Computed values

aqueous oxidation of the Si-H bond of Si-H at a corner of a ten-atom cage cut from silicon and capped with H, as on a (111) face (a cluster model of silicon) by H2O2 with HCl, one-step oxidation by 1 molar preassociated etchant with 3 added explicit waters
functional: PBE0-D3(BJ)/SMD//B3LYP-D4
remark: this method missed its lab check
ΔGRC relative to isolated reactants (T = 25 °C): 33.8 kJ mol⁻¹
G(TS) − G(separated reactants) at 25 °C for the step that forms Si–O and H–O, breaks Si–H and O–O and transfers 2 H: 114.4 kJ mol⁻¹
Gibbs free energy of the product complex relative to the separated reactants at 25 °C: -393.6 kJ mol⁻¹

alpha-quartz SiO2, tin substitutional on silicon neighboring a gallium substitutional on silicon, charge 0, spin 1/2, about C1 symmetry, nucleus: Ga with 4 O at 1.75 to 1.98 Å, part of the defect, 1.98 Å from the atom with the most spin
functional: r²SCAN on HSE06 geometries
remark: the isotropic part lacks core polarization; in a test radical the isotropic part was over 25% off the all-electron value
isotropic hyperfine parameter a(⁶⁹Ga): -58.3 MHz
axial hyperfine coupling constant b of ⁶⁹Ga (with A∥ = a + 2b): -1.84 MHz

wurtzite BeO, oxygen-site vacancy neighboring a carbon substitutional on oxygen, at the lowest point of the migration energy curve
functional: DFT-PBEsol
remark: a rival form or path lies close; not checked against measurements
lowest eigenvalue of the elastic dipole tensor in charge state -2, with the Fermi level at the VBM (positive for lattice expansion): -0.6 eV
intermediate principal value of the elastic dipole tensor (positive = expansive) for charge state -2, Fermi level at the VBM: 13.5 eV
largest principal value of the elastic dipole tensor in charge state -2 with the Fermi level at the VBM (positive for lattice expansion): 16.0 eV

In-Ga-Zn oxide (amorphous, 1:3:6 metal atomic ratio), Zn atom (bonded to 4 O and 1 H; to 4 O without the defect; 1.93 Å from the defect) at interstitial H (charge -1; as H on metal; nearest metals Zn at 1.7 Å, Zn at 1.8 Å, Zn at 1.9 Å, Zn at 2.4 Å and Ga at 3.1 Å)
functional: LAK on r²SCAN geometries
remark: such values missed their lab check; a learned potential made the glass; usually not the lowest form at this charge; includes a lasting rearrangement of the glass
⁶⁷Zn NQCC (C_Q): -7.2 MHz